Simulation summary

Within optPBE-vdW, Ba2N2Cl (C2/c) is found to have a density of states within about 0.4 eV of the Fermi level of 0.428 states/eV per atom.
Within r2SCAN+SOC, a neutral Zn interstitial in Zr4ZnN3 (P63/mmc) (48-atom cell) is found to have a density of states within about 0.4 eV of the Fermi level of 0.304 states/eV per atom.
Within DFT (PBEsol), Sc4GeCBi (P21/m) is found to have a density of states within about 0.4 eV of the Fermi level of 0.601 states/eV per atom.
Within DFT (r2SCAN), a neutral phosphorus self-interstitial (P_i) in yttrium zirconium phosphide Y2ZrP3 (I4/mmm, #139) (30-atom cell) is found to have a density of states within about 0.4 eV of the Fermi level of 0.227 states/eV per atom.
A neutral vacancy on the silver sublattice (V_Ag) (site 2 of 3) in silver fluoride Ag5F6 (C2/m, #12) (33-atom cell) was studied in DFT-LDA, where its density of states within about 0.4 eV of the Fermi level equals 0.493 states/eV per atom.
A zirconium-for-tantalum substitution (Zr_Ta) in potassium scandium tantalum oxide K3ScTa2O9 (P-3m1, #164) (1 in 6) was studied in r2SCAN+SOC, where its density of states within about 0.4 eV of the Fermi level equals 0.627 states/eV per atom.
Within DFT (PBEsol), the iridium indium oxide IrInO4 (P2_1/c, #14) is found to have a density of states within about 0.4 eV of the Fermi level of 0.529 states/eV per atom.
An aluminum-for-iron substitution (Al_Fe) (site 3 of 3) in Fe3Co5Pd2 intermetallic (P3m1, #156) (11.1% Al) was studied in SOGGA (remark: doubtful: the cells may differ in a second way, such as a distortion that only some of them made, so their differences needn't come from the stated change), where its density of states within about 0.4 eV of the Fermi level equals 1.128 states/eV per atom, its spin polarisation near the Fermi level equals -60.25 %, its net spin moment of the cell equals 47.39 μB and its largest spin moment on one atom equals 2.706 μB.
A neutral vacancy on the tin sublattice (V_Sn) in Nb4SnC2S (P-6m2, #187) (32-atom cell) was studied in BEEF-vdW, where its density of states within about 0.4 eV of the Fermi level equals 0.472 states/eV per atom.
Within GFN1-xTB (tight binding), a neutral vacancy on the silicon sublattice (V_Si) (site 7 of 8) in SnSi8C (Cm, #8) (30-atom cell) is found to have a density of states within about 0.4 eV of the Fermi level of 0.385 states/eV per atom.
RuPtAl4 intermetallic (R-3m, #166) was studied in MS2, where its density of states within about 0.4 eV of the Fermi level equals 0.451 states/eV per atom.
A neutral Pd vacancy (site 2 of 5) in VPd14Ga (P4/mmm) (32-atom cell) was studied in DFT (r2SCAN), where its density of states within about 0.4 eV of the Fermi level equals 1.110 states/eV per atom, its spin polarisation near the Fermi level equals 20.58 % and its largest spin moment on one atom equals 1.715 μB.